How well do first-principles methods describe bcc Nd (Im-3m)?

Density. Experiment gives 6.8 g/cm³ (β, cubic, β phase) and 6.803 g/cm³ (β, bcc, high-temperature phase, actual measurement temperature unclear). Calculations give 6.68 g/cm³ with DFT (r2SCAN).